Simulation summary

formula & space group & case & functional & remark & result \\
\hline
α-quartz SiO2 & P3221 & Ge on Si's site next to interstitial Na, charge +1, atom: Na with 6 O at 2.18 to 2.50 Å and 2 Si at 2.79 to 2.82 Å, part of the defect & r2SCAN ΔSCF & such values missed their lab check, which had only other elements & core-level Na 1s binding-energy shift (relative to interstitial Na at charge +1) -0.09 eV; initial-state part of the Na 1s shift (relative to interstitial Na at charge +1) -0.06 eV; final-state (screening) part of the Na 1s shift (relative to interstitial Na at charge +1) -0.03 eV \\
baddeleyite-type HfO$_{2}$ & - & N$_{\mathrm{O}}$, C1-symmetric defect at the 3-fold O site, q = +4 & HSE06 at r2SCAN's lattice & - & mean distance from N to 2 O neighbours (for the defect's N) 1.345 Å \\
complex formed between WF$_{6}$ and SiH$_{3}$ prior to the gas-phase abstraction yielding WF$_{5}$ and SiH$_{3}$F & - & spin-1/2 state & PW6B95-D3(BJ)//ωB97X-D3(BJ) & not checked against measurements; strong spin-orbit coupling is left out & enthalpy at 298 K relative to the separated reactants -2.6 kJ/mol \\
reaction of [Y(H$_{2}$O)$_{8}$]³⁺ with H$_{3}$SiO$_{4}$⁻ in water to give [Y(H$_{3}$SiO$_{4}$)(H$_{2}$O)$_{7}$]²⁺ and H$_{2}$O & - & ligand, in any protonation state: silicate & ωB97M-V/SMD//B3LYP-D4 with no outer waters & this method missed its lab check; the method's mean absolute error on like measurements is 8.1 log units & log10 of the binding constant at 25 °C 11.9; standard Gibbs energy of reaction at 25 °C -68.1 kJ/mol \\
HfSi2 & Cmcm & jump of one host Si atom into a neighboring Si vacancy, 3.41 Å jump with fractional vector -0.5, 0.2, 0, from the 4c Si site whose nearest neighbor is Si at 2.58 Å to the 4c Si site whose nearest neighbor is Si at 2.39 Å & PBEsol + a wind-force scattering model & the same calculation in r2SCAN missed its lab check; its sign is often wrong in transition metals & electron-wind coefficient K, the wind's effective charge times the resistivity (negative if pushed along the electron flow) (current along the jump) -52 μΩ cm \\
bare Ru(0001) slab & - & tetrakis(tert-butoxo)hafnium adsorbed on a full inhibitor layer of pyridine (bound by pyridine → pyridine*; 2.5 per nm²), at a gas pressure of 10 Pa, in a 1.57 nm² simulation cell & transition-state theory on optB88-vdW//r2SCAN+rVV10 & not checked against measurements; with estimated vibrations & log10 of the equilibrium fractional coverage by the intact molecule, ignoring reactions (250 °C) -4.4 \\
amorphous In-Ga-Zn-O (In:Ga:Zn = 5:1:6) & - & O atom (bonded to 2 In, 1 Ga and 1 Zn; 3.16 Å from the defect) at an O vacancy holding one H (charge -1; as H on metal; the missing O was bonded to 3 In; nearest metals In at 1.9 Å, In at 2.2 Å, In at 2.4 Å, In at 2.5 Å and Ga at 3.6 Å) & r²SCAN & not checked against measurements; a learned potential made the glass; it may ionize in a larger cell; metals trap two of the electrons, and in HSE06 such forms are almost never as stable as charge +1; includes a lasting rearrangement of the glass; without the cell's charged background, about 0.2 eV higher per unit of positive charge; with the core hole its sign may differ & initial-state O 1s binding-energy shift (relative to its element's mean in the defect-free film) 0.36 eV; initial-state O 1s binding-energy shift (relative to the same atom without the defect) -0.28 eV \\
bixbyite In$_{2}$O$_{3}$ & Ia$\bar{3}$, no. 206 & N$_{\mathrm{i}}$, charge +3, C2 symmetry, local vibrational mode: the 3rd highest of 3 & RPBE at r2SCAN's lattice & its lab check passed, but had no case like this & harmonic wavenumber 831 cm-1 \\
SiF* + H* → Si* + HF* on PtSi(011) (Si termination, cell with b < a < c) & - & - & r2SCAN+rVV10//rev-vdW-DF2 & the same calculation in rev-vdW-DF2 missed its lab check & activation barrier from the separately adsorbed reactants 2.20 eV \\
H interstitial defect in amorphous InGaZnO$_{4}$ & - & mean across samples & HISS + transition-state theory with r2SCAN prefactors & a learned potential made the glass; the activation energy is too high, to judge by measurements & log10 of the defect's diffusivity in cm²/s (at 100 °C, Fermi level at the conduction band minimum, with trapping at charge -1) -20.7; log10 of the defect's diffusivity in cm²/s (at 200 °C, Fermi level at the conduction band minimum, with trapping at charge -1) -16.6; log10 of the defect's diffusivity in cm²/s (at 300 °C, Fermi level at the conduction band minimum, with trapping at charge -1) -13.9; log10 of the defect's diffusivity in cm²/s (at 400 °C, Fermi level at the conduction band minimum, with trapping at charge -1) -12.0 \\
CoCp(CO)2 adsorbed on Mo(110), with half a layer of O in threefold hollows (2×1) & - & molecular adsorption, coverage 0.89 nm⁻² & rev-vdW-DF2 & not checked against measurements & adsorption energy (negative if bound) -1.61 eV \\
beta-Si$_{3}$N$_{4}$ & P6$_{3}$/m, no. 176 & V$_{\mathrm{Si}}$, total magnetization (μB): 1 for q = -3, 0 for q = -4 & r²SCAN & an unsure charge correction; such energies were too low in their lab check & vertical emission energy if radiative (electron capture at charge -3) 1.38 eV; vertical photoionization energy (electron release from charge -4) 2.84 eV; vertical emission energy if radiative (hole capture at charge -4) 2.15 eV; vertical photoionization energy (hole release from charge -3) 3.60 eV \\
two-atom system of uncharged Ni and Ta in free space & - & b = 0 trajectory on the lowest electronic state found, as a function of relative translational energy & scalar-relativistic CCSD(T) & not checked against measurements; lacks spin-orbit coupling, which matters here & distance of closest approach (at 1 eV) 1.687 Å; distance of closest approach (at 3 eV) 1.615 Å; distance of closest approach (at 10 eV) 1.456 Å \\
the second transition state in the aqueous cleavage of the Si-O bond of SiF2-O in the ring SiF2O(SiH2O) (a cluster model of strained SiO2) by OH⁻ & - & 3 further explicit waters, etchant at 1 mol/L, associative path; at this point: Si-O breaks & ωB97M-V/SMD//B3LYP-D4 & - & Si-O Wiberg bond order (bond to the leaving group) 0.26; intrinsic atomic orbital charge on the central Si 1.97 e; intrinsic atomic orbital charge on the leaving O -1.04 e \\
CH$_{3}$CH(CH$_{3}$)O ligand detachment from Ti(CH$_{3}$CH(CH$_{3}$)O)(NH$_{2}$)* to give Ti(NH$_{2}$)* and CH$_{3}$CH(CH$_{3}$)O* on the N/Ti termination of TiN(100) & - & - & rev-vdW-DF2 & this method puts whole depositions too far uphill & reaction energy (each species adsorbed separately) 1.82 eV \\
complex of one oxygen vacancy and 2 fluorine atoms near the a-Al$_{2}$O$_{3}$/a-In$_{3}$GaZn$_{2}$O$_{8}$ interface & - & 6.7 Å deep in a-In$_{3}$GaZn$_{2}$O$_{8}$, measured from interface 2 & HSE & one site in one model & net spin moment (charge state 0) 0.00 μB \\
single W adatom on W(110), with half a layer of O in threefold hollows (2×1) & - & not restricted to non-reactive adsorption & r2SCAN+rVV10 & this method missed its lab check; it reacts with the surface, and a lower structure may well be missing & binding energy against the free atom (positive if bound) 5.82 eV \\
gas-phase dissociative electron attachment e⁻ + Hf(NH2)2(NMe2)2 → Hf(NH2)2(NMe2)⁻ + NMe2 & - & - & B2GP-PLYP-D3(BJ)//ωB97X-D3(BJ) & not checked against measurements & thermochemical threshold energy at 0 K 3.84 eV \\
HfO$_{2}$/Si(001) & - & added Cl atom (bonded to 1 Si at 2.08 Å; 1.3 Å into the amorphous HfO2 from the interface) at a Si dangling bond (backed by three Si) with added Cl (charge 0; 0.3 Å into the amorphous HfO2 from the interface) in a stack & PBEsol ΔSCF on HSE06 geometries & atoms' shifts narrowly missed their lab check; one small model of the interface & core-level Cl 2p3/2 binding energy (from the valence band maximum of Si, calibrated to one measured line) 198.76 eV \\
amorphous In-Ga-Zn-O (In:Ga:Zn = 2:2:1) & - & O atom (bonded to 2 In and 1 Ga at 1.81 to 2.13 Å) (the lower in coupling of 2 such), melt-quench model no. 3, without defects & HSE06 on r2SCAN geometries & such values missed their lab check; a learned potential made the glass & quadrupole coupling C_Q of ¹⁷O 4.88 MHz \\
a-Al$_{2}$O$_{3}$ (7.2 OH/nm²) & - & reaction [C2H3O2]* + AlMe3 → Me* + [C2H3O2]AlMe2* (AlMe3 = trimethylaluminium) at a full inhibitor layer of acetic acid (bound by AcOH + OH* → C2H3O2* + H2O; 5.4 per nm²), supercell area of 1.11 nm² & optB88-vdW//r2SCAN+rVV10 & not checked against measurements; from a constrained structure, not a true saddle; one patch of a glass that a learned potential made; the reference layer relaxed to a lower form; the slab has a lower form & transition-state energy (relative to the separated reactants) 0.79 eV; activation barrier (from the adsorbed state) 2.09 eV \\
hcp Ru(0001) / 6 atomic planes of O-terminated rutile RuO2(100) / hcp Ru(0001) junction & - & stack given from the bottom up, 12/5/12 in-plane cell matching, maximum strain 3%, parallel close-packed rows & r2SCAN + Landauer transport & this method missed its lab check on sharp joins of pure metals; an idealized interface; a layer is distorted or partly rebuilt & specific resistance 1.81 fΩ m²; mean electron reflection probability 75.6 %; Landauer conductance per area 0.4174 ×10¹⁵ S/m² \\
Mg/W co-substituted wurtzite AlN with cation-site fractions of 6.25% Mg and 2.08% W & - & σ = 0, monodomain, single SQS configuration, Al$_{44}$Mg$_{3}$WN$_{48}$ & r2SCAN+rVV10 & not checked against measurements & piezoelectric constant e33 1.67 C/m²; piezoelectric constant e31 -0.61 C/m²; piezoelectric constant e15 -0.29 C/m²; piezoelectric constant e31,f of a clamped film -1.14 C/m² \\
tin on the Ni sublattice at the Σ3 (112)[1$\bar{1}$0] symmetric tilt grain boundary in NiAl with the CsCl structure & - & 4.98 solutes per nm² of boundary & LAK + Landauer transport & the same calculation in r2SCAN missed its lab check on pure metals' clean boundaries; the solute changed the boundary's structure; may not be converged & specific resistance added to the clean boundary's 0.445 fΩ m²; specific resistance 0.751 fΩ m²; mean electron reflection probability 44.0 %; Landauer conductance per area 0.5858 ×10¹⁵ S/m² \\
gaseous InH2(SMe) & - & name: dihydrido(methanethiolato)indium & binary-encounter-Bethe (BEB) theory on Hartree-Fock orbitals with an ωB97M-V threshold & not checked against measurements & total electron-impact ionization cross section at 10 eV 0.239 Å²; total electron-impact ionization cross section at 12 eV 1.05 Å²; total electron-impact ionization cross section at 15 eV 2.61 Å²; total electron-impact ionization cross section at 20 eV 5.30 Å²; total electron-impact ionization cross section at 30 eV 8.65 Å²; total electron-impact ionization cross section at 50 eV 11.2 Å² \\
third transition state for Si–N bond cleavage by aqueous OH⁻ in the silicon nitride cluster model Si(NHSiH$_{3}$)$_{2}$(NH$_{2}$)-NHSiH$_{3}$ & - & 3 further explicit waters, etchant at 1 mol/L, associative path; at this point: Si-N breaks & ωB97M-V/SMD//B3LYP-D4 & - & Si-N Wiberg bond order (bond to the leaving group) 0.22; intrinsic atomic orbital charge on the central Si 1.74 e; intrinsic atomic orbital charge on the leaving N -0.99 e \\
reaction of [Ni(H$_{2}$O)$_{6}$]²⁺ with HO$_{2}$⁻ in water to give [Ni(HO$_{2}$)(H$_{2}$O)$_{5}$]⁺ and H$_{2}$O & - & ligand, in any protonation state: peroxide & ωB97M-V/SMD//B3LYP-D4 with 12 explicit outer waters & this method missed its lab check; the method's mean absolute error on like measurements is 1.8 log units & log10 of the binding constant at 25 °C 5.6; standard Gibbs energy of reaction at 25 °C -31.8 kJ/mol \\
Σ77 (645)[11-2] symmetric tilt grain boundary in diamond-cubic Si & - & - & r²SCAN & may depend on the cell's size & shortest Si-Si distance 2.26 Å \\
gas-phase dissociative ionization e⁻ + B(CH2Ph)Cl2 → B(CH2Ph)Cl⁺ (rearranged) + Cl + 2 e⁻ & - & - & r2SCAN-D4//ωB97X-D3(BJ) & not checked against measurements & thermochemical threshold energy at 0 K 11.32 eV \\
the aqueous cleavage of the Si-N bond of SiH3-NHSiH3 (a cluster model of hydrogen-rich nitride or polysilazane) by acid hydrolysis with H3O⁺ & - & 3 further explicit waters, etchant at 1 mol/L, associative path & DLPNO-CCSD(T)/CBS//B3LYP-D4 plus ωB97M-V/SMD solvation & this method missed its lab check; no saddle was found, so a constrained structure stands in for it & Gibbs energy of the first transition state relative to the separated reactants (Si-O forms, 25 °C) 36.1 kJ/mol; Gibbs energy of the second transition state relative to the separated reactants (Si-N breaks and H transfer, 25 °C) 33.7 kJ/mol \\
wurtzite GaN & P63mc & Mn on Ga's site & HSE & this method missed its lab check on levels & zero phonon line (electron capture at charge 0) 1.62 eV; relaxation energy (electron capture at charge 0) 0.67 eV; mean phonon energy (electron capture at charge 0) 78 meV; lower bound on the Huang Rhys factor (electron capture at charge 0) 8.7; classical barrier to nonradiative capture (electron capture at charge 0) 0.34 eV; emission peak if radiative (electron capture at charge 0) 0.95 eV \\
cubic BN & F$\bar{4}$3m, no. 216 & O$_{\mathrm{N}}$, 1×10²⁰ cm⁻³ of defects in the +1 charge state, neglecting phonon-carrier scattering & r2SCAN + T-matrix and Boltzmann transport & this method missed its lab check on dopants that give free carriers; the defect's scattering is probably a little low & lattice thermal conductivity at 300 K (free paths limited by boundaries to 20 nm) 61.8 W/(m K); lattice thermal conductivity at 300 K (free paths limited by boundaries to 100 nm) 176 W/(m K); lattice thermal conductivity at 300 K (free paths limited by boundaries to 1000 nm) 401 W/(m K) \\